Calculated properties

## 1L-arsenene in contact with MoSi2(110)
r²SCAN+rVV10 results
unrelaxed work of separation W_sep: 1.355 J/m^2
monolayer–substrate separation: 2.477 angstrom
WF of the contact: 4.214 eV
vacuum-level shift ΔE_vac upon sheet adsorption: 0.185 eV